ligand redistribution TiI₄(g) + SiCl₄(g) → TiClI₃(g) + SiCl₃I(g) by ωB97M-V//ωB97X-D3(BJ) (remark: not checked against measurements) => activation enthalpy ΔH‡ at 298 K for the singlet pathway from isolated reactants 125.2 kJ/mol
gas-phase reaction H2O + cyclo[CH2SiH2CH2SiH2] → CH3SiH2CH2SiH2OH, second reactant: a molecular model of a carbosilane ring of two Si; surface modeled: a low-k organosilicate by CCSD(T)//ωB97X-D3(BJ) (remark: not checked against measurements) => activation enthalpy ΔH‡ at 298 K for the singlet pathway from isolated reactants 132.8 kJ/mol
the gas-phase ligand exchange Al(CH3CH(CH3)O)(CH3)2 + Si2H6 → AlH(CH3CH(CH3)O)(CH3) + CH3SiH2SiH3 by PW6B95-D3(BJ)//ωB97X-D3(BJ) (remark: not checked against measurements) => activation enthalpy ΔH‡ at 298 K for the singlet pathway from isolated reactants 85.7 kJ/mol
gas-phase reaction CH3C(O)OH + Si(OCH3)(OSiH3)3 → Si(OH)(OSiH3)3 + CH3OC(CH3)O, second reactant: a molecular model of a methoxy group; surface modeled: silica by PBE0-D3(BJ)//ωB97X-D3(BJ) (remark: not checked against measurements) => activation enthalpy ΔH‡ at 298 K for the singlet pathway from isolated reactants 237.6 kJ/mol
TaCl$_5$ + SiH$_2$Cl$_2$ → TaHCl$_4$ + SiHCl$_3$ (gas-phase ligand exchange) by PBE0-D3(BJ)//ωB97X-D3(BJ) (remark: not checked against measurements) => activation enthalpy ΔH‡ at 298 K for the singlet pathway from isolated reactants 57.3 kJ/mol
gas-phase reaction CoHCl → Co + HCl by CCSD(T)//PBE0-D3(BJ) (remark: not checked against measurements; a large T1 diagnostic) => single-step enthalpy barrier at 298 K 226.4 kJ/mol
gas-phase reaction Ta(NMe2)5 + H2 → TaH(NMe2)4 + HNMe2 by r2SCAN-D4//PBE0-D3(BJ) (remark: not checked against measurements) => ΔH^‡ at 298 K for one step, referenced to isolated reactants 84.4 kJ/mol
gas-phase reaction HfCp2Cl2 + cyclo[OSiH2OSiH2] → Hf(OSiH2OSiH2Cl)Cp2Cl, second reactant: a molecular model of a siloxane ring of two Si; surface modeled: silica by r2SCAN-D4//ωB97X-D3(BJ) (remark: not checked against measurements) => activation enthalpy ΔH‡ at 298 K for the singlet pathway from isolated reactants -17.5 kJ/mol
gas-phase reaction SiMe2(OMe)2 + HF → SiMe2F(OMe) + MeOH by ωB97M(2)//PBE0-D3(BJ) (remark: not checked against measurements; the barrier from the reactants' complex may be much higher) => ΔH^‡ at 298 K for one step, referenced to isolated reactants 56.3 kJ/mol
gas-phase reaction Si(NMe2)4 → SiH(NMe2)3 + MeN=CH2 by ωB97M(2)//PBE0-D3(BJ) (remark: not checked against measurements) => single-step enthalpy barrier at 298 K 335.3 kJ/mol
gas-phase reaction SiH2(NEt2)2 → Si(NEt2)2 + H2 by r2SCAN-D4//PBE0-D3(BJ) (remark: the same calculation in ωB97M-V missed its lab check) => single-step enthalpy barrier at 298 K 279.4 kJ/mol
bimolecular gas-phase addition step CH$_3$OH + WOF$_4$ → W(CH$_3$O)(OH)F$_4$ by CCSD(T)//ωB97X-D3(BJ) (ωB97X-V for some structures) (remark: not checked against measurements; its basis overbinds saddles with such heavy atoms, so the barrier is probably too low) => activation enthalpy ΔH‡ at 298 K for the singlet pathway from isolated reactants 54.1 kJ/mol
the gas-phase reaction Al(CH3)3 + Si(OOH)(OSiH3)3 → Al(OOSi(OSiH3)3)(CH3)2 + CH4, second reactant: a molecular model of a hydroperoxide; surface modeled: silica by PW6B95-D3(BJ)//ωB97X-D3(BJ) (remark: not checked against measurements; another of the model's groups binds in the highest saddle, which may lie too low) => activation enthalpy ΔH‡ at 298 K for the singlet pathway from isolated reactants -48.3 kJ/mol
gas-phase reaction MgH2 + H2O → MgH(OH) + H2 by ωB97M-V//PBE0-D3(BJ) (remark: not checked against measurements; the reactants first form a complex; the barrier from the reactants' complex may be much higher) => ΔH^‡ at 298 K for one step, referenced to isolated reactants -36.5 kJ/mol, one-step Gibbs activation energy at 298 K and 1 bar with respect to the free reactants -4 kJ/mol, one-step Gibbs activation energy at 500 K and 1 bar with respect to the free reactants 19 kJ/mol, one-step Gibbs activation energy at 700 K and 1 bar with respect to the free reactants 42 kJ/mol
MoO$_2$Br$_2$ + AlH$_3$ → MoH(O)$_2$Br + AlH$_2$Br (gas-phase ligand exchange) by PW6B95-D3(BJ)//ωB97X-D3(BJ) (remark: not checked against measurements; the saddle lies below the separated products) => activation enthalpy ΔH‡ at 298 K for the singlet pathway from isolated reactants -75.9 kJ/mol
gas-phase reaction RuF5 + H2 → RuHF4 + HF by CCSD(T)//PBE0-D3(BJ) (remark: not checked against measurements; oxidative addition wasn't searched) => ΔH^‡ at 298 K for one step, referenced to isolated reactants 44.2 kJ/mol
H + InCl$_3$ → HCl + InCl$_2$ (abstraction, gas phase) by ωB97M-V//ωB97X-D3(BJ) (remark: this method missed its lab check on activation energies) => activation enthalpy at 298 K relative to the separated reactants on the doublet surface 3.1 kJ/mol
the gas-phase reaction AlCl2(OEt) → AlCl2(OH) + C2H4 by ωB97M-V//PBE0-D3(BJ) (remark: not checked against measurements) => single-step enthalpy barrier at 298 K 258.5 kJ/mol, ΔG‡ (298 K, 1 bar), one step 259 kJ/mol, ΔG‡ (500 K, 1 bar), one step 259 kJ/mol, ΔG‡ (700 K, 1 bar), one step 259 kJ/mol
gas-phase reaction PbH2 → Pb + H2 by ωB97M-V//PBE0-D3(BJ) (remark: not checked against measurements; the products need a change of spin) => single-step enthalpy barrier at 298 K 93.4 kJ/mol, ΔG‡ (298 K, 1 bar), one step 95 kJ/mol, ΔG‡ (500 K, 1 bar), one step 96 kJ/mol, ΔG‡ (700 K, 1 bar), one step 97 kJ/mol
gas-phase reaction Al(dmap)I2 → Al(CH3N(CH2)CH3)I2 + CH3CHO, dmap: 1-dimethylamino-2-propoxide by optB88-vdW//PBE0-D3(BJ) (remark: the same calculation in ωB97M-V missed its lab check on main-group barriers; the saddle lies below the separated products) => single-step activation enthalpy at 298 K 238.0 kJ/mol
the gas-phase addition MoO2I2 + H2O → MoO(OH)2I2 by CCSD(T)//ωB97X-D3(BJ) (remark: not checked against measurements; its basis overbinds saddles with such heavy atoms, so the barrier is probably too low) => activation enthalpy ΔH‡ at 298 K for the singlet pathway from isolated reactants 83.7 kJ/mol
gas-phase reaction Ir(EtCp)(chd) + H2 → IrH(chd) + EtCpH, chd: 1,3-cyclohexadiene by CCSD(T)//PBE0-D3(BJ) (remark: not checked against measurements; the saddle lies below the separated products; oxidative addition wasn't searched) => ΔH^‡ at 298 K for one step, referenced to isolated reactants 159.1 kJ/mol
SiH$_2$Cl$_2$ + AlI$_3$ → SiHCl$_2$I + AlHI$_2$ (gas-phase ligand exchange) by PBE0-D3(BJ)//ωB97X-D3(BJ) (remark: not checked against measurements; the saddle lies below the separated products) => activation enthalpy ΔH‡ at 298 K for the singlet pathway from isolated reactants 58.4 kJ/mol
gas-phase reaction TiMe4 + H2S → TiMe3(SH) + CH4 by CCSD(T)//PBE0-D3(BJ) (remark: not checked against measurements; the barrier from the reactants' complex may be much higher) => ΔH^‡ at 298 K for one step, referenced to isolated reactants 36.3 kJ/mol